[r2SCAN+rVV10] O3 adsorbate on a bare m-WO3(001) slab, intact molecule, surface coverage 0.92 nm^-2: shortest O-W bond length between adsorbate and surface = 2.44 Å, maximum change in O–O bond length upon adsorption = 0.037 Å